Calculated properties

| crystal | space group | system | method | remark | highest zone-center phonon frequency [cm-1] |
|---|---|---|---|---|---|
| CdHgZn2Se4 | Cm | +2% uniaxial strain along [100], other dimensions held | PET-MAD-S 1.6+D3(BJ) (machine-learned potential) | without LO-TO splitting | 208 |
| tetragonal In4NP2As | P-4m2 | - | PBEsol | without LO-TO splitting | 393 |